## Sc₃Sb₂Se [Immm, orthorhombic], uniaxially strained by -2.4% along [100]
PBEsol results
volume: 22.6 Å³/atom

## Rh₃As₂ [P4̄m2, tetragonal]
r2SCAN results
density of states within about 0.4 eV of the Fermi level: 0.536 states/eV per atom
highest zone-centre vibration of the computed cell: 272.7 cm⁻¹

## TiGeSi [P4/mmm], on the lattice of WGeSi
PBEsol results
density of states within about 0.2 eV of the Fermi level: 0.842 states/eV per atom
Drude plasma energy (mean over directions): 5.518 eV
Drude plasma energy (in the basal plane): 5.727 eV
Drude plasma energy (along c): 5.075 eV
resistivity times mean free path, ρλ (mean over directions): 8.515 10⁻¹⁶ Ω m²
resistivity times mean free path, ρλ (in the basal plane): 7.830 10⁻¹⁶ Ω m²

## Zn₆SeTe₅ [Pmm2, orthorhombic]
r2SCAN results
mean electron effective mass: 0.12 m_e

## Rb₂AuH₅ [I4mm, tetragonal], (001) biaxial strain, ε = +2.4%
HISS+SOC results
lowest optical phonon at the zone centre (negative if imaginary): 60.20 cm⁻¹

## MgGeN2 [R-3m], +1% uniaxial strain along [11-20], other dimensions held
PBEsol results
mean distance to the nearest neighbour: 2.077 Å
shortest distance from Ge to its first shell of neighbours: 2.036 Å
longest distance from Ge to its first shell of neighbours: 2.052 Å

## BaCu₂GeS₃Se [P1, triclinic], (100) biaxial strain, ε_∥ = +2%, ε_⊥ = 0
PBEsol results
remark: doubtful: two programs disagree under PBEsol
energy relative to the unstrained cell: 6.136 meV/atom

## Ta₂O₅ [Pmmn, orthorhombic], uniaxially strained by +2% along [001]
PBEsol results
highest zone-centre vibration of the computed cell: 988.4 cm⁻¹
energy relative to the unstrained cell: 5.163 meV/atom
uniaxial stress, positive in tension: 5.593 GPa

## LaIn [Cmcm, orthorhombic]
r2SCAN results
remark: without LO-TO splitting
highest zone-center phonon frequency: 144 cm-1

## YBiV₂O₈ [I4̄m2, tetragonal]
PBEsol results
static dielectric constant: 20.5

## CuPN2 [I-42d], +1.6% uniaxial strain along [001]
PBEsol results
lowest optical phonon at the zone centre (negative if imaginary): 119.5 cm⁻¹
mean lattice thermal conductivity at 300 K: 15.64 W/(m K)
lattice thermal conductivity across the c axis at 300 K: 14.41 W/(m K)
lattice thermal conductivity along the c axis at 300 K: 18.09 W/(m K)
mean lattice thermal conductivity at 300 K with a single isotope of each element: 15.71 W/(m K)

## CaGa₂Sb₂O₇ [R32, rhombohedral]
r2SCAN results
lowest optical phonon at the zone centre (negative if imaginary): 39.84 cm⁻¹
mean electronic relative permittivity: 3.587
long-wavelength refractive index (mean over directions): 1.894
birefringence (extraordinary less ordinary index): -0.159

## YHfIr₂Al [I4̄m2, tetragonal]
HSE06 results
lowest optical phonon at the zone centre (negative if imaginary): 90.74 cm⁻¹

## Sc₄As₃Te [Cmmm, orthorhombic]
PBEsol results
elastic Debye temperature: 388.2 K

## ordered CsBeBr₀.₅Cl₂.₅ [Cm, monoclinic]
PBEsol results
static dielectric constant: 6.0

## RbIBr₂ [P6₃/mmc, hexagonal]
r2SCAN results
mean electronic relative permittivity: 2.660
long-wavelength refractive index (mean over directions): 1.631
birefringence (extraordinary less ordinary index): 0.559